compound	symmetry	system	theory	surface energy per unit area [J/m2]
YNi4Ga2Al	R-3m	(11-20) surface, 8.0 Å film	GGA-PBEsol	1.7